Within GW (G0W0 from r2SCAN), CaZrH6 in Fm-3m, no. 225 is found to have a calculated smallest direct gap of 5.394 eV.

Within HISS, TaTi3Au2 in Amm2, no. 38 is found to have a density of states within about 0.2 eV of the Fermi level of 0.614 states/eV per atom.